Simulation summary

Calculations on the etch step (*O)3SiF + HBr(g) → (*O)2SiBrF + *OH (HBr breaking the Si-O back bond) on noncrystalline SiO2 surface with 4.1 OH per 100 Å² (at the Si that starts bonded to F at 1.56, O at 1.61, O at 1.62 and O at 1.63 Å, whose 1.63 Å bond breaks, 1.45 nm² cell) with r2SCAN+rVV10 (remark: not checked against measurements; one patch of a glass that a learned potential made; one site of one small amorphous model; the surface is metastable, as it has a lower form) yield an adsorption energy ΔE_ads of the unreacted species (more negative = more strongly bound) of -0.54 eV, an energy of reaction (infinitely separated reactants to product) of -0.86 eV and an energy change on forming the product from the separated reactants at the most favourable site identified of -0.92 eV.